Crystal	Case	Functional	Remark	Result
clean α-Al2O3(0001)	F atom (bonded to C, and to Al of the surface) of intact adsorbed octafluorocyclobutane, surface concentration Γ = 0.73 nm⁻²	r²SCAN ΔSCF on r²SCAN+rVV10 geometries	not checked against measurements	initial-state part of the F 1s shift (relative to F bonded to C in gaseous C4F8) 1.57 eV
bare TiN(100)	F atom (in C2F3O2; bonded to C; one of 3 alike) of reacted CF3COOH (split into C2F3O2 (on Ti) and H (on N)), coverage 0.86 per nm²	r²SCAN ΔSCF on r²SCAN+rVV10 geometries	not checked against measurements; other products may be lower	initial-state part of the F 1s shift (relative to F bonded to C in gaseous CF3COOH, after adding the adsorbate-free surface's work function) -1.04 eV